[PBEsol] Rb2Cu2HfTe4 in C2/m: calculated energy band gap = 0.0 eV